Computed values

transition-state theory on HSE06-D3(BJ)//r²SCAN+rVV10 predicts that the reaction C8H17S* + H2 → OctSH + H* at a full inhibitor layer of 1-octanethiol (bound by OctSH + OH* → C8H17S* + H2O; 4.5 per nm²) on OH-terminated amorphous Al2O3 (7.2 OH nm⁻²) (1.11 nm² supercell, gas pressure 10 Pa) (remark: r2SCAN+rVV10 missed its lab check on layers' densities and losses; one patch of a glass that a learned potential made; the loss may only thin the layer; the slab has a lower form) has a log10 of the net rate per site in s⁻¹, ignoring competing reactions (150 °C) of -14.6, a log10 of the net rate per site in s⁻¹, ignoring competing reactions (250 °C) of -11.4, a log10 of the net rate per site in s⁻¹, ignoring competing reactions (350 °C) of -9.1 and a log10 of the net rate per site in s⁻¹, ignoring competing reactions (450 °C) of -7.5. transition-state theory on optB88-vdW//r²SCAN+rVV10 predicts that the reaction O-H* + Cu(hfac)2 → O-Cu(hfac)* + Hhfac (Cu(hfac)2 = bis(hexafluoroacetylacetonato)copper) at a full inhibitor layer of (dimethylamino)trimethylsilane (bound by SiMe3(NMe2) + H* → SiC3H9* + C2H7N; 2.8 per nm²) on amorphous SiO2 with 4.1 OH per nm² (1.45 nm² cell, gas at 10 Pa) (remark: not checked against measurements; crowded by its periodic images; one patch of a glass that a learned potential made; the slab has a lower form; with estimated vibrations) has a log10 of the net rate per site in s⁻¹, ignoring competing reactions (150 °C) of -14.6, a log10 of the net rate per site in s⁻¹, ignoring competing reactions (250 °C) of -12.4 and a log10 of the net rate per site in s⁻¹, ignoring competing reactions (350 °C) of -10.9. transition-state theory on HSE06-D3(BJ)//r²SCAN+rVV10 predicts that the reaction O-H* + Hf(NMe2)4 → O-Hf(NMe2)3* + HNMe2 (Hf(NMe2)4 = tetrakis(dimethylamido)hafnium) at a full inhibitor layer of octylphosphonic acid (bound by OctPO3H2 + OH* → PC8H17O3* + H* + H2O; 5.0 per nm²), less one molecule per cell, on OH-terminated amorphous HfO2 (6.7 OH nm⁻²) (1.19 nm² supercell, gas pressure 10 Pa) (remark: not checked against measurements; from a constrained structure, not a true saddle; one patch of a glass that a learned potential made; the final products' energy is unknown; the reference layer relaxed to a lower form; with estimated vibrations) has a log10 of the net rate per site in s⁻¹, ignoring competing reactions (150 °C) of -65.0, a log10 of the net rate per site in s⁻¹, ignoring competing reactions (250 °C) of -53.6 and a log10 of the net rate per site in s⁻¹, ignoring competing reactions (350 °C) of -45.8. transition-state theory on r²SCAN+rVV10 predicts that the reaction Si-H* + Ru(acac)2(CO)2 → Si-Ru(acac)(CO)2* + Hacac (Ru(acac)2(CO)2 = bis(acetylacetonato)dicarbonylruthenium) on Si(100)-(2×1):H with one H per dimer atom (2.36 nm² supercell, gas pressure 10 Pa) (remark: this method missed its lab check on sticking probabilities; the saddle may be that of another motion) has a log10 of the net rate per site in s⁻¹, ignoring competing reactions (150 °C) of -13.8, a log10 of the net rate per site in s⁻¹, ignoring competing reactions (250 °C) of -11.6, a log10 of the net rate per site in s⁻¹, ignoring competing reactions (350 °C) of -10.0 and a log10 of the net rate per site in s⁻¹, ignoring competing reactions (450 °C) of -8.9. transition-state theory on rev-vdW-DF2//r²SCAN+rVV10 predicts that the reaction N-H* + MoF6 → N-MoF5* + HF on TiN(111):NH (one NH in each N site of the next layer to grow) (0.93 nm² supercell, gas pressure 10 Pa) (remark: this method missed its lab check on sticking probabilities; crowded by its periodic images; the adsorbed molecule is an ion) has a log10 of the net rate per site in s⁻¹, ignoring competing reactions (150 °C) of -9.1, a log10 of the net rate per site in s⁻¹, ignoring competing reactions (250 °C) of -5.3, a log10 of the net rate per site in s⁻¹, ignoring competing reactions (350 °C) of -2.7 and a log10 of the net rate per site in s⁻¹, ignoring competing reactions (450 °C) of -1.2. transition-state theory on rev-vdW-DF2//r²SCAN+rVV10 predicts that the reaction [C2H3O2]* + CoCp2 → C5H5* + [C2H3O2]Co(C5H5)* (CoCp2 = bis(cyclopentadienyl)cobalt) at a full inhibitor layer of acetic acid (bound by AcOH → C2H3O2* + ½ H2; 6.8 per nm²) on Co (0001), bare (1.47 nm² supercell, gas pressure 10 Pa) (remark: not checked against measurements; a structure isn't fully relaxed; from a constrained structure, not a true saddle; its electronic state is in doubt; the final products' energy is unknown; with estimated vibrations) has a log10 of the net rate per site in s⁻¹, ignoring competing reactions (150 °C) of -46.5, a log10 of the net rate per site in s⁻¹, ignoring competing reactions (250 °C) of -37.9 and a log10 of the net rate per site in s⁻¹, ignoring competing reactions (350 °C) of -32.0. transition-state theory on r²SCAN+rVV10 predicts that the reaction MoCl5 → MoCl4* + Cl* (opening one of the surface's Si-Ge bonds) on Si0.5Ge0.5(100)-(2×1) with the dangling bond of each dimer atom saturated by one H (1.22 nm² supercell, gas pressure 10 Pa) (remark: this method missed its lab check on sticking probabilities; a higher saddle may lie on the way; its electronic state is in doubt; one random arrangement of the alloy; other bonds change too; the product can fall back, so it assumes a further step that takes 1 s; with estimated vibrations) has a log10 of the net rate per site in s⁻¹, ignoring competing reactions (150 °C) of -1.6, a log10 of the net rate per site in s⁻¹, ignoring competing reactions (250 °C) of -2.1, a log10 of the net rate per site in s⁻¹, ignoring competing reactions (350 °C) of -3.8 and a log10 of the net rate per site in s⁻¹, ignoring competing reactions (450 °C) of -5.1. transition-state theory on rev-vdW-DF2//r²SCAN+rVV10 gives the reaction C7H18NSi* + H2O → SiMe3(NEt2) + OH* at a full inhibitor layer of (diethylamino)trimethylsilane (bound by SiMe3(NEt2) → SiC7H18N* + ½ H2; 1.9 per nm²) on Ru (0001), bare (1.57 nm² supercell, gas pressure 10 Pa) (remark: r2SCAN+rVV10 missed its lab check on layers' densities and losses; includes a rearrangement of the surface; other bonds change too; the loss may only thin the layer) a log10 of the net rate per site in s⁻¹, ignoring competing reactions (150 °C) of -6.4, a log10 of the net rate per site in s⁻¹, ignoring competing reactions (250 °C) of -4.9, a log10 of the net rate per site in s⁻¹, ignoring competing reactions (350 °C) of -3.9 and a log10 of the net rate per site in s⁻¹, ignoring competing reactions (450 °C) of -3.2.